Task: estimate the DFT-HSE06 result for Co6Al5Si (space group Cmmm).
Answer: average DOS within approximately ±0.4 eV of the Fermi level 0.287 states/eV per atom, spin polarization near the Fermi level 13.23 % and largest atomic spin magnetic moment 0.822 μB

Q: What does rev-vdW-DF2 give for Sn<sub>5</sub>Ge<sub>3</sub>O<sub>8</sub> (space group P4mm) ((001) biaxial strain, ε = -0.75%)?
A: The calculated lowest direct band-gap energy E<sub>dir</sub> is 0.886 eV.

Q: What does DFT-PBEsol give for the silver cadmium gallium telluride AgCdGaTe<sub>3</sub> (space group Cm) (Cm chemical order, 57% hetero-pairs) (remark: doubtful: it relaxed to a cell whose proportions differ from the given one's by over 8%)?
A: The calculated electronic band gap is 0.0 eV.

Q: What does DFT-PBEsol give for inverse Heusler Fe<sub>2</sub>CoGe?
A: The cell volume per atom is 11 Å3/atom.

Task: estimate the DFT-PBEsol result for Co<sub>2</sub>Cu<sub>4</sub>Al intermetallic (space group C2/m) ((001) biaxial strain, ε = -3%).
Answer: cell volume per atom 11 Å3/atom

Q: What does rev-vdW-DF2 give for the bismuth selenide Bi<sub>3</sub>Se<sub>4</sub> (space group R-3m) (-3% biaxial strain in (0001), no Poisson relaxation)?
A: The average DOS within approximately ±0.2 eV of the Fermi level is 0.496 states/eV per atom, the E(ε) − E(0) is 18.62 meV atom⁻¹ and the ⟨σ<sub>∥</sub>⟩ (tension positive) is -3.496 GPa.

Task: estimate the EAM (force field) result for Ag<sub>2</sub>AuCu<sub>5</sub> intermetallic (space group Amm2) (under 10 GPa pressure).
Answer: cell volume per atom 13 Å3/atom

Task: estimate the DFT-PBEsol result for the lanthanum niobium oxide La<sub>3</sub>NbO<sub>7</sub> (space group Cmcm) (+2.4% [010] uniaxial strain, lateral dimensions fixed).
Answer: calculated lowest direct band-gap energy E<sub>dir</sub> 3.096 eV